With PBEsol on HSE06 geometries, we obtain for the Al(Zr)–Y(Zr) center in monoclinic zirconium dioxide (q = -1, S = 1/2, approximately C1 symmetry) (remark: this charge is never the stable one) a total spin population on the Al atoms of 0.00 electrons, a total spin population on the O atoms of 1.01 electrons, a total spin population on the Y atoms of 0.01 electrons and a total spin population on the Zr atoms of -0.01 electrons.

With DD-PBE0 on HSE06 geometries, we obtain for the C(Al)–C(O) center in α-aluminum oxide (q = 0, S = 1/2, approximately C1 symmetry) a total spin population on the Al atoms of 0.09 electrons, a total spin population on the C atoms of 0.71 electrons and a total spin population on the O atoms of 0.20 electrons.

Calculations on Li on Al's site next to Ti on Al's site in wurtzite AlN (P63mc) (charge -2, spin 1/2, about Cs symmetry) with HSE06 yield a total spin population on the Al atoms of 0.05 electrons, a total spin population on the Li atoms of 0.00 electrons, a total spin population on the N atoms of 0.07 electrons and a total spin population on the Ti atoms of 0.88 electrons.